Simulation summary

Formula & System & Functional & Remark & Result \\
\hline
(101) surface of α-cristobalite SiO$_2$ with Si-CH$_3$ groups at a coverage of 4.9 nm⁻² & F atom (in C4F6; bonded to C; F-C 1.31 Å; one of 3 alike) of reacted hexafluorobutadiene (turned into C5H3F6 (with CH3 from the slab, on Si)), areal coverage of 0.61 per square nanometer & PBEsol ΔSCF on r2SCAN+rVV10 geometries & not checked against measurements; other products may be lower & F 1s CLS relative to gas-phase C$_4$F$_6$ (F bonded to C, averaged over 6 atoms) -1.10 eV \\
adsorbate-free Rh (111) facet & F atom (in F4W; bonded to W; one of 4 alike) of the adsorbed product of the step WF5* → WF4* + F* (earlier: WF6 dissociates at its bond to F), areal coverage of 1.01 per square nanometer & RPBE ΔSCF on r2SCAN+rVV10 geometries & not checked against measurements; the product may have lower forms & F 1s BE shift (after adding the work function of the surface without adsorbates, reference: F attached to W in WF$_6$ vapor) -3.62 eV \\
bare monoclinic HfO2(-111) & F atom (bonded to C; F-C 1.36 Å; one of 4 alike) of intact adsorbed hexafluorobutadiene, coverage 0.76 per nm² & r2SCAN ΔSCF on r2SCAN+rVV10 geometries & not checked against measurements; at best metastable, as a reacted form is lower & F 1s CLS relative to gas-phase C$_4$F$_6$ (F bonded to C, averaged over 4 atoms) -2.14 eV; initial-state contribution to the F 1s XPS shift relative to F bonded to C in the isolated C$_4$F$_6$ molecule, averaged over 4 such atoms -0.93 eV; final-state (screening) contribution to the F 1s binding-energy shift relative to F bonded to C in gaseous C$_4$F$_6$, averaged over 4 such atoms -1.21 eV \\
adsorbate-free Ta (110) facet & F atom (bonded to 3 Ta of the surface; one of 4 alike) of reacted hexafluorobutadiene (split into 4 × F (on Ta) and C4F2 (on Ta)), areal coverage of 0.81 per square nanometer & r2SCAN ΔSCF on r2SCAN+rVV10 geometries & not checked against measurements; other products may be lower & core-level F 1s binding-energy shift (relative to F bonded to C in gaseous C4F6, a weighted mean over 6 such atoms, after adding the adsorbate-free surface's work function) -4.31 eV; initial-state part of the F 1s shift (relative to F bonded to C in gaseous C4F6, a weighted mean over 6 such atoms, after adding the adsorbate-free surface's work function) -0.56 eV; final-state (screening) part of the F 1s shift (relative to F bonded to C in gaseous C4F6, a weighted mean over 6 such atoms, after adding the adsorbate-free surface's work function) -3.75 eV \\
clean AlN(10$\bar{1}$0) & F atom (bonded to C, and to Al of the surface; F-C 1.43 Å, F-surface Al 1.97 Å) of intact adsorbed hexafluoroacetylacetone (enol), areal coverage of 1.08 per square nanometer & r2SCAN ΔSCF on r2SCAN+rVV10 geometries & not checked against measurements; at best metastable, as a reacted form is lower & F 1s chemical shift relative to F bonded to C in gas-phase Hhfac, mean over 3 alike atoms -0.59 eV; initial-state part of the F 1s shift (relative to F bonded to C in gaseous Hhfac, a mean over 3 such atoms) 1.27 eV; final-state (screening) part of the F 1s shift (relative to F bonded to C in gaseous Hhfac, a mean over 3 such atoms) -1.86 eV \\
adsorbate-free Al (111) facet & F atom (in F5W; bonded to W, and to Al of the surface; one of 3 alike) of the adsorbed product of the step WF6 → WF5* + F*, areal coverage of 0.91 per square nanometer & RPBE ΔSCF on r2SCAN+rVV10 geometries & not checked against measurements; the product may have lower forms & F 1s BE shift (after adding the work function of the surface without adsorbates, reference: F attached to W in WF$_6$ vapor) -3.82 eV \\
bare GaAs(110) & F atom (bonded to Mo; one of 6 alike) of intact adsorbed MoF6, coverage 0.74 per nm² & r2SCAN ΔSCF on r2SCAN+rVV10 geometries & not checked against measurements; less sure, as electrons probably drifted into a level that the hole pulls down & F 1s binding energy shift relative to F bonded to Mo in gas-phase MoF$_6$ -3.48 eV; F 1s BE shift due to final-state effects, referenced to F bound to Mo in MoF$_6$ vapor -2.18 eV \\
fluorite CaF$_2$ & F$_{i}$–La$_{Ca}$ pair, charge 0, atom: F with 3 Ca at 2.38 to 2.42 Å and 1 La at 2.46 Å, 2.5 Å from the defect & r2SCAN ΔSCF & such values missed their lab check, which had only other elements & F 1s core-level binding energy shift from the defect-free crystal 0.28 eV; F 1s BE shift due to initial-state effects, relative to the perfect lattice 0.43 eV; final-state contribution to the F 1s core-level shift relative to the perfect crystal -0.15 eV \\
Si(110), with one H on each top Si atom & F atom (in C5H3F6O2; bonded to C; one of 6 alike) of reacted hexafluoroacetylacetone (enol) (turned into C5H3F6O2 (with H from the slab, on Si)), coverage 0.80 per nm² & PBEsol ΔSCF on r2SCAN+rVV10 geometries & not checked against measurements; other products may be lower & F 1s chemical shift relative to F bonded to C in gas-phase Hhfac, mean over 6 alike atoms -1.49 eV \\
clean (0001) face of Al$_2$O$_3$ in the alpha phase & F atom (bonded to Ta, and to Al of the surface; one of 3 alike) of intact adsorbed TaF5, areal coverage of 0.73 per square nanometer & HSE06 ΔSCF on r2SCAN+rVV10 geometries & not checked against measurements & F 1s CLS relative to gas-phase TaF$_5$ (F bonded to Ta, averaged over 5 atoms) -1.80 eV \\
β-Si$_3$N$_4$(0001) surface with 6.0 NH$_2$ and 6.0 NH groups per nm² & F atom (bonded to C; 1.7 Å above the adsorbate-free surface's top heavy atom; one of 3 alike) of intact adsorbed hexafluoroacetylacetone (enol), areal coverage of 0.67 per square nanometer & r2SCAN ΔSCF on r2SCAN+rVV10 geometries & not checked against measurements; at best metastable, as a reacted form is lower & F 1s chemical shift relative to F bonded to C in gas-phase Hhfac, mean over 3 alike atoms -2.76 eV; initial-state part of the F 1s shift (relative to F bonded to C in gaseous Hhfac, a mean over 3 such atoms) -1.62 eV; final-state (screening) part of the F 1s shift (relative to F bonded to C in gaseous Hhfac, a mean over 3 such atoms) -1.14 eV \\